Calculated properties

trigonal Ca3In3Si2TaO14 (space group P321, #150); rSCAN (remark: doubtful: it includes the strain energy of another functional's geometry); formation energy: -2.79 eV/atom
tetragonal PdAl2Br4Cl2 (space group I4/mmm, #139); PBEsol; formation energy: -0.36 eV/atom
InScGe2O7 (space group C2/m); MACE-MPA-0 (machine-learned potential); formation energy: -2.24 eV/atom
Ga3B5N6Sb2 (space group Pm); optPBE-vdW (remark: doubtful: it includes the strain energy of another functional's geometry); formation energy: -0.04 eV/atom
orthorhombic CaPdIn4 (space group Cmcm, #63); LDA (remark: doubtful: it includes the strain energy of another functional's geometry); formation energy: -0.50 eV/atom
trigonal TlGeSbBr6 (space group P312, #149); PET-OMAD-S (machine-learned potential); formation energy: -0.76 eV/atom
InScSe2 (space group C2/m); HSE06 (remark: doubtful: it includes the strain energy of another functional's geometry); formation energy: -1.32 eV/atom
monoclinic Cu3AuIn5Sn3 (space group Cm, #8); SevenNet-0 (machine-learned potential); formation energy: -0.07 eV/atom